Computed values

Crystal & Space group & Method & Result \\
\hline
MnCr$_2$O$_4$ & Fd-3m & r2SCAN+U & Λ$_{50}$ (r2SCAN+U phonon BTE, 300 K) 163.0 nm; relative weight of four-phonon processes in the scattering of heat-conducting phonons at 300 K (r2SCAN+U Boltzmann transport) 3.5 % \\
Zn$_2$NiTa$_2$O$_8$ & C2/c & r2SCAN+U & Λ$_{50}$ (r2SCAN+U phonon BTE, 300 K) 51.0 nm; relative weight of four-phonon processes in the scattering of heat-conducting phonons at 300 K (r2SCAN+U Boltzmann transport) 6.0 % \\
beta-NiC$_2$O$_4$ & - & r2SCAN+U & Λ$_{50}$ (r2SCAN+U phonon BTE, 300 K) 22.1 nm; relative weight of four-phonon processes in the scattering of heat-conducting phonons at 300 K (r2SCAN+U Boltzmann transport) 11.2 %; Δκ$_{lat}$/κ$_{lat}$ on full isotopic enrichment of every element (r2SCAN+U, 300 K) 0.9 % \\
NiTeO$_4$ & P2$_1$/c & r2SCAN+U & Λ$_{50}$ (r2SCAN+U phonon BTE, 300 K) 56.2 nm; relative weight of four-phonon processes in the scattering of heat-conducting phonons at 300 K (r2SCAN+U Boltzmann transport) 4.2 % \\
MgVO$_3$ & Cmcm & r2SCAN+U & Λ$_{50}$ (r2SCAN+U phonon BTE, 300 K) 58.5 nm; relative weight of four-phonon processes in the scattering of heat-conducting phonons at 300 K (r2SCAN+U Boltzmann transport) 22.6 % \\
YCr(BO$_3$)$_2$ & R-3 & r2SCAN+U & Λ$_{50}$ (r2SCAN+U phonon BTE, 300 K) 62.8 nm; relative weight of four-phonon processes in the scattering of heat-conducting phonons at 300 K (r2SCAN+U Boltzmann transport) 4.0 % \\
Ba$_2$SrY$_2$Cu$_2$PtO$_{10}$ & C2/m & r2SCAN+U & Λ$_{50}$ (r2SCAN+U phonon BTE, 300 K) 22.5 nm; relative weight of four-phonon processes in the scattering of heat-conducting phonons at 300 K (r2SCAN+U Boltzmann transport) 6.8 % \\
GeV$_2$O$_6$ & P-1 & r2SCAN+U & Λ$_{50}$ (r2SCAN+U phonon BTE, 300 K) 34.8 nm; relative weight of four-phonon processes in the scattering of heat-conducting phonons at 300 K (r2SCAN+U Boltzmann transport) 4.0 % \\
RaCu2O3 & Cmmm & r2SCAN+U & Λ$_{50}$ (r2SCAN+U phonon BTE, 300 K) 22.0 nm; relative weight of four-phonon processes in the scattering of heat-conducting phonons at 300 K (r2SCAN+U Boltzmann transport) 8.8 % \\
MnZr$_2$O$_6$ & C2/m & r2SCAN+U & Λ$_{50}$ (r2SCAN+U phonon BTE, 300 K) 46.0 nm; relative weight of four-phonon processes in the scattering of heat-conducting phonons at 300 K (r2SCAN+U Boltzmann transport) 2.8 % \\
Cu$_2$V$_2$O$_7$ & P-1 & r2SCAN+U & Λ$_{50}$ (r2SCAN+U phonon BTE, 300 K) 25.3 nm; relative weight of four-phonon processes in the scattering of heat-conducting phonons at 300 K (r2SCAN+U Boltzmann transport) 16.7 %; proportion of r2SCAN+U κ$_{lat}$ remaining with grain-boundary scattering in 50 nm grains at 300 K 71.6 % \\
sigma-Ni$_2$P$_2$O$_7$ & P2$_1$/c & r2SCAN+U & Λ$_{50}$ (r2SCAN+U phonon BTE, 300 K) 19.9 nm; relative weight of four-phonon processes in the scattering of heat-conducting phonons at 300 K (r2SCAN+U Boltzmann transport) 19.0 % \\